A Ga atom (bonded to 4 O; 3.28 Å from the defect) at interstitial H (charge -1; as H on metal; nearest metals Ga at 1.6 Å, Zn at 2.9 Å, Ga at 3.2 Å, In at 3.2 Å and Ga at 3.3 Å) in a-InGaZnO4 was studied in DFT (r2SCAN) (remark: not checked against measurements; a learned potential made the glass; usually not the lowest form at this charge; without the cell's charged background, about 0.2 eV higher per unit of positive charge; with the core hole its sign may differ), where its Ga 1s BE shift (initial state only) vs. mean Ga BE of the defect-free film equals 0.05 eV and its Ga 1s binding energy shift without final-state effects, relative to the same atom in the absence of the defect equals 0.08 eV.
Interstitial H adjacent to C on the Si site in α-quartz silicon dioxide (charge 0, spin 1/2, about C1 symmetry, nucleus: Si with 4 O at 1.60 to 1.61 Å, 2.93 Å from the atom with the most spin) was studied in PBEsol on HSE06 geometries (remark: this charge is never the stable one; the isotropic part lacks core polarization), where its isotropic hyperfine constant a(²⁹Si) equals -18.7 MHz and its anisotropic ²⁹Si hyperfine constant b (A∥ = a + 2b) equals -2.54 MHz.